With HSE06@PBE, we obtain for an ultrathin sheet of 2H-WTe2 (3-layer) an ionization energy of 4.63 eV. Calculations on the (010) face of Ga3As2Sb (No. 44) (film thickness 18.5 Å) with HSE06@PBE yield a calculated smallest direct gap of 1.100 eV. With PBE+D3(BJ), we obtain for a substitutional iron impurity at the gallium site (FeGa) in ordered In0.5Ga0.5Se (No. 164) (-1.2% equibiaxial strain parallel to (0001), Fe doping level 25%) (remark: doubtful: the moment doesn't fit the electron count, so bands are partly filled on this k-mesh) a calculated gap between filled and empty levels of 0.000 eV. Calculations on a neutral iodine interstitial (I_i) in CsIO3 (No. 160) (35 atoms per supercell, pure elements as reference) with GGA-PBEsol yield a defect formation energy of 3.21 eV. Calculations on a substitutional arsenic impurity at the sulfur site (AsS) (site 7 of 7) in W2Mo2S7Te (No. 1) (1/14 substitution) with rVV10 yield a substitution energy of 1.94 eV. With HSE, we obtain for a (110) thin film of titanium tin sulfide (TiSnS4) (approximately 8 Å thick, indexed in the ordered unit cell, with Te on the outermost S sites) an ionization energy of 6.00 eV. Calculations on GaAlAsSb (P3m1) with WC (remark: doubtful: it includes the strain energy of another functional's geometry) yield an energy of formation of -0.20 eV/atom. Calculations on ScVAs2Cl2 (No. 6) with PBE+D3(BJ) yield a mean spacing of the layers of 6.020 Å. Calculations on a sheet of SnC with PBE+D3(BJ) yield an ionization energy of 4.53 eV. With DFT-LDA, we obtain for a substitutional tin impurity at the antimony site (SnSb) in a sheet of MnBiSbTe4 (1/4 substitution) (remark: doubtful) a work function of 4.69 eV. With GGA-PBE, we obtain for the (010) face of ordered NbAs0.5P0.5 (No. 44) (film thickness 5.2 Å) a mean distance to the nearest neighbour of 2.517 Å, a distance between the film's outermost nuclei of 3.419 Å and a shortest distance between two atoms of 2.461 Å. With r²SCAN, we obtain for a substitutional magnesium impurity at the indium site (MgIn) (4-fold site) in indium sulfide (In2S3) (No. 9) (25% Mg substitution) a net spin moment of the cell of 1 μB and a largest spin moment on one atom of 0.370 μB. With WC, we obtain for the (100) face of intermetallic WAlBi (No. 107) (film thickness 8.8 Å) a calculated band gap of 0.00 eV. With GGA-PBE, we obtain for the (100) face of Rh2O3(II)-type Al2O3 (film thickness 14.2 Å) a mean distance to the nearest neighbour of 1.854 Å, a distance between the film's outermost nuclei of 12.66 Å and a shortest distance between two atoms of 1.781 Å. Calculations on the (010) surface of Cd5HgS6 (Cm) (18.9 Å film) with PBE0@PBE yield an electron affinity of 4.22 eV. Calculations on the (010) face of tantalum vanadium oxide (TaVO5) (No. 11) (film thickness 3.7 Å) with r²SCAN yield a surface energy of 0.60 J/m2. With PET-OMAD-S (machine-learned potential), we obtain for the (010) face of ordered W0.5Mo0.5 (No. 25) (film thickness 20.0 Å) a surface energy of 3.25 J/m2. Calculations on the (11-20) face of ZnSiN2 (No. 160) (film thickness 4.6 Å) with GGA-PBE yield an electron affinity of 4.53 eV. With PET-OMAD-S (machine-learned potential), we obtain for I substituting for S in zinc-blende ZnS (F-43m) (1 in 16) a substitution energy of 1.60 eV. With SCAN, we obtain for a substitutional bismuth impurity at the lead site (BiPb) in lead germanide (PbGe) (No. 216) (25% Bi substitution) a density of states within about 0.4 eV of the Fermi level of 0.262 states/eV per atom. With GGA-PBEsol, we obtain for Cu2AsBr (No. 156) a calculated band gap of 0.00 eV. Calculations on a substitutional nitrogen impurity at the oxygen site (NO) (4-fold site) in monoclinic ZrO2 (1/16 substitution) with GGA-PBE (remark: doubtful) yield a largest spin moment on one atom of 0.430 μB. Calculations on a neutral carbon monovacancy (VC) (next to 3 Ti and 3 Zr) in zirconium titanium carbide (ZrTi2C3) (No. 164) (24-atom supercell) with r²SCAN+SOC yield a density of states within about 0.4 eV of the Fermi level of 0.224 states/eV per atom. With PBE0, we obtain for K3Cl2Br (No. 187) a calculated widest gap near the Fermi level of 6.251 eV and a calculated gap between filled and empty levels of 6.251 eV.